According to DFT (r2SCAN), MgInF5 (10-2) in C2/c has an E_surf of 0.22 J m-2.
According to hybrid DFT (HSE06), Cu2MgSnSe4 in I-42m has a calculated minimum vertical gap between the valence and conduction bands of 1.04 eV, a calculated E_gap with SO coupling of 0.97 eV, a theoretical density of 5.01 g/cm^3 and an energy relative to competing phases of -4 meV atom⁻¹. As measured, it has a density of 5.188 g/cm³ (tetragonal, polycrystal, directly measured).
At the DFT (r2SCAN) level, antiperovskite Co3PdN shows a heat of formation of -0.02 eV atom⁻¹.
According to DFT (r2SCAN), Cr2SiB2 in Cmmm has a theoretical density of 5.84 g/cm^3, an energy relative to competing phases of 30 meV atom⁻¹, an atomisation energy per atom of 5.13 eV atom⁻¹ and a density of states at the Fermi level of 0.29 per eV per atom.
According to the study of adsorption in BEEF-vdW (on RPBE's structures), Pt2NiGe (111) in Fmmm has a Bayesian error estimate σ for the adsorption energy of hydrogen (BEEF-vdW) of 0.08 eV, a Bayesian error estimate for the OOH adsorption energy (BEEF-vdW) of 0.34 eV and a BEEF-vdW error estimate for the adsorption energy of H relative to that of OOH of 0.34 eV.
At the r²SCAN+rVV10 level, Sn3O4 in P2_1/c shows an E_exfol of 25.7 meV/Å^2.
According to HSE06+D3, Pb15ZnO16 in Cm has a heat of formation of -1.03 eV atom⁻¹.
According to DFT (r2SCAN), the (10-12) surface of Ti4GaC3 in P63/mmc has an E_surf of 2.36 J m-2.
According to hybrid DFT (HSE06), Tl2ZnTe2 in Ibam has a calculated Eg of 0.87 eV.
According to hybrid DFT (HSE06), TiSb3C8N8H20F24 in P1 has a calculated minimum vertical gap between the valence and conduction bands of 2.90 eV.
According to hybrid DFT (HSE06), BeAl2SiN4 in I-42m has a smallest HSE06 direct gap between the first and second conduction bands near the band edge (up to 5 eV) of 0.00 eV.
According to r²SCAN+rVV10, Lu2MgSe4 in Fd-3m has a calculated Eg of 1.84 eV.